Simulation summary

N-vacancy–2F complex near the interface of a Si2N2O overlayer on Si(001), 0.2 Å into the Si from interface 1 / r²SCAN (remark: one site in one model; not checked against measurements) / binding energy (positive if bound) relative to 2 separate atoms of interstitial F 3.3 Å into the amorphous Si2N2O (Fermi level at mid-gap of Si) 4.18 eV / binding energy (positive if bound) relative to 2 separate atoms of interstitial F 3.3 Å into the amorphous Si2N2O (Fermi level at the CBM of Si) 2.81 eV